compound  space group  case  theory  result
W₂ReMoSn₂  Cmcm  -  SevenNet-l3i5 (machine-learned potential)  E_form 0.14 eV atom⁻¹
Mg3Hf2TiN6  -  (100) film, about 13 Å thick (on the ordered crystal's own axes), with Mn for the outermost Mg  HISS  highest spin moment of any atom 4.211 μB